1. α-cristobalite SiO2(101) with 4.9 single silanols per nm², band of the Si-O stretch of OH bonded to Si (mixed with the motion of the slab's own bonds; bend of OH bonded to Si; the 2nd highest in wavenumber of 3 such; 2 modes per cell) at the reacting site after the step O-H* + Si(nPr)(OMe)3 → O-Si(OMe)3* + C3H8, 1.6 nm² cell: DFT-PBEsol (remark: the product may have lower forms) bond length averaged over the stretching bonds 1.630 Å